Computed values

Formula, Case, Method, Remark, Isotropic component of the aluminum-27 hyperfine interaction [MHz], Axial part b of the aluminum-27 hyperfine interaction (A∥ = A_iso + 2b) [MHz]
alpha-aluminium oxide, "O(i)–O(i), charge +1, spin 1/2, about C1 symmetry, nucleus: Al with 6 O at 1.77 to 1.98 Å, 1.77 Å from the atom with the most spin", r2SCAN on HSE06 geometries, the isotropic part lacks core polarization, -19.7, 1.06
2H-aluminium nitride, "Ge(N), charge +1, spin 1, about Cs symmetry, nucleus: Al with 4 N at 1.86 to 1.93 Å, 4.71 Å from the atom with the most spin, mean of 2 alike", HSE06 hybrid DFT, the isotropic part lacks core polarization, 5.76, 0.98